First-principles data

Within PBEsol, polar orthorhombic (Pca21) ZrO2 with Ti on 6.25% of the cation sites (clamped to the polar phase's (111) plane at 0% biaxial strain, in its own lowest orientation, one quasi-random Zr30Ti2O64 cell) (remark: not checked against measurements) is found to have a shortest edge of the pseudocubic cell of 5.027 Å, a middle edge of the pseudocubic cell of 5.052 Å and a longest edge of the pseudocubic cell of 5.251 Å. Within LAK on r2SCAN geometries, an O atom (bonded to 1 In, 1 Ga and 1 Zn; 3.18 Å from the defect) at an O vacancy holding two H (charge 0; as two H on metals; the missing O was bonded to 3 In and 1 Ga; nearest metals Ga at 1.9 Å, In at 2.3 Å, In at 2.4 Å, In at 2.8 Å and In at 3.6 Å) in amorphous InGaZnO4 of low density (5.53 g/cm³) (remark: such values missed their lab check; a learned potential made the glass; includes a lasting rearrangement of the glass) is found to have a quadrupole coupling C_Q of ¹⁷O of 3.74 MHz.